First-principles data

r2SCAN predicts that Al-site In (In(Al)) in tetragonal Pt3Al (P4/mbm) (substituted fraction x = 1/8) has a substitution energy of 1.5 eV. PBEsol predicts that Co-site Rh (Rh(Co)) in orthorhombic TaRuCoPt (Pmmm) (substituted fraction x = 1/8) has a DOS within ~0.4 eV of E_F of 0.753 states/eV per atom. optB88-vdW predicts that the tetragonal Cs2NbCl4I2 (100) surface (I4/mmm) (7.7-Å-thick slab) (remark: doubtful: it includes the strain energy of another functional's geometry) has a surface energy σ of 0.2 J/m2. r2SCAN+rVV10 predicts that a neutral Si vacancy (site 1 of 2) in a sheet of SiAs2 (48-atom cell) has a VBM depth below vacuum of 5.1 eV. PBEsol gives the cubic Cs2ThCl6 (111) surface (Fm-3m) (12.3-Å-thick slab) a surface energy σ of 0.0 J/m2. r2SCAN+rVV10 predicts that the orthorhombic ZrNb2Mo2 (001) surface (Cmcm) (4.7-Å-thick slab) has a work function φ of 4.4 eV. MACE-MPA-0 (machine-learned potential) predicts that Y2CuAl3 (Cm) has a formation energy from the elements of -0.5 eV/atom. HSE06 predicts that the rhombohedral BeCd2ZnS4 (11-20) surface (R3m) (5.8-Å-thick slab) has an average nearest-neighbor distance of 2.275 Å, a vertical distance between the film's topmost and bottommost nuclei of 4.519 Å and a minimum distance between any two atoms of 2.015 Å. r2SCAN gives Pt-site Ni (Ni(Pt)) in hexagonal Pt2B (P63/mmc) (substituted fraction x = 1/16) a DOS within ~0.4 eV of E_F of 0.475 states/eV per atom. r2SCAN predicts that a neutral Ti vacancy in TiIrGe (Pnma) (24-atom cell) has a DOS within ~0.4 eV of E_F of 0.541 states/eV per atom. r2SCAN predicts that the monoclinic Ni3Ge4 (001) surface (C2/m) (9.3-Å-thick slab) has a work function φ of 4.5 eV. In the lab, undoped Ag2CdGeS4 (orthorhombic, Pna2_1, Pna21) shows a band gap of 2.32 eV. DD-RSH-CAM gives Ag-site Mn (Mn(Ag)) in tetragonal Ag2CdGeS4 (I-42m) (substituted fraction x = 1/8) (remark: doubtful: the moment doesn't fit the electron count, so bands are partly filled on this k-mesh) a computed largest energy gap near the Fermi level of 1.547 eV, a computed gap between the highest occupied and lowest unoccupied levels of 0.000 eV, a total magnetic moment per cell of 4.5 μB and a largest atomic spin magnetic moment of 4.595 μB. SevenNet-0 (machine-learned potential) predicts that hexagonal CaPt2In (P63/mmc) has a C44 of 21.80 GPa, a Poisson's ratio (Hill) of 0.387, a speed of sound (longitudinal, polycrystalline) of 3.243 km s⁻¹, a shear sound speed (polycrystalline) of 1.393 km s⁻¹ and a Debye temperature derived from elastic moduli of 170.0 K. r2SCAN+SOC predicts that monoclinic LaZrNbN3 (P21/m) has a DOS within ~0.4 eV of E_F of 0.321 states/eV per atom. BEEF-vdW predicts that a neutral O vacancy defect (v(O)) (next to 1 Fe and 1 Ta) in trigonal Ba3FeTa2O9 (P-3m1) (30-atom supercell) has a DOS within ~0.4 eV of E_F of 0.227 states/eV per atom, a spin polarisation in the vicinity of the Fermi level of -83.37 %, a total magnetic moment per cell of 6.007 μB and a largest atomic spin magnetic moment of 3.522 μB. PBEsol gives the tetragonal Rh5Ni (110) surface (P4/mmm) (5.7-Å-thick slab) (remark: doubtful) a DOS within ~0.2 eV of E_F of 1.737 states/eV per atom. r2SCAN predicts that a neutral Rb interstitial in Rb4CuSi2O7 (P-1) (28-atom cell) has a largest atomic shift in the host crystal of 0.962 Å. LDA gives Hf2AlC MAX phase (P63/mmc) a DOS within ~0.2 eV of E_F of 0.310 states/eV per atom. HSE06 predicts that the hexagonal Sc2Fe3Al (10-10) surface (P63/mmc) (12.9-Å-thick slab) (remark: doubtful) has a work function φ of 3.5 eV. RS-DDH predicts that a neutral Se vacancy defect (v(Se)) (next to 3 Ba, 2 Pb and 1 Sr) in monoclinic Ba2SrPbSe4 (P2/m) (32-atom supercell) (remark: doubtful) has a computed largest energy gap near the Fermi level of 1.553 eV. revM11 predicts that KNa2YI6 (R3) has a computed largest energy gap near the Fermi level of 9.184 eV and a computed gap between the highest occupied and lowest unoccupied levels of 9.184 eV. r2SCAN predicts that the rhombohedral Pd2NiAu (11-20) surface (R-3m) (4.1-Å-thick slab) has a DOS within ~0.2 eV of E_F of 0.657 states/eV per atom, a spin polarisation in the vicinity of the Fermi level of -51.32 % and a largest atomic spin magnetic moment of 1.204 μB. HSE06 predicts that the (110) surface of RuRhZnSn (F-43m) (4.4 Å film) has a computed band gap of 0.0 eV. PBEsol gives a neutral Cu vacancy defect (v(Cu)) in tetragonal ZrIr2Cu (P4/mmm) (32-atom cell, μ_i = μ_i(pure element)) an E_f of 2.1 eV.